First-principles data

| crystal | system | functional | remark | log₁₀(D₀ / cm² s⁻¹) for charge state +2, 100–400 °C |
|---|---|---|---|---|
| an O vacancy in amorphous In-Ga oxide (In:Ga = 3:1) | 180-atom sample no. 2 | HSE06 + transition-state theory with r²SCAN prefactors | a learned potential made the glass; not checked against measurements | -0.5 |